DFT results

hybrid DFT (HSE06) run on Al3AuIn3Ge2 in No. 189 (remark: doubtful) finished: density of states within about 0.2 eV of the Fermi energy = 0.314 states/eV per atom
DFT-PBEsol run on Ni3RuY4 in No. 139, (001) biaxial strain, ε = -0.75% finished: average volume per atom = 18.5 A^3/atom